* diffusion of H along the Mo(110)–TiN(111) coincidence boundary, TiN being Ti-terminated, matched at 14:13 surface cells, rotated by 0.8°, TiN strained by 0.2% and -2.7%: RPBE (remark: the same calculation in r2SCAN missed its lab check; an idealized interface) relative energy of substitutional H, referenced to the most stable H state there 2.34 eV, relative energy of interstitial H, referenced to the most stable H state there 0.00 eV
* H diffusion along the Σ5 (210)[001] symmetric tilt grain boundary in fcc Au: PBEsol (remark: the same calculation in r2SCAN missed its lab check) relative energy of substitutional H, referenced to the most stable H state there 0.14 eV, relative energy of interstitial H, referenced to the most stable H state there 0.00 eV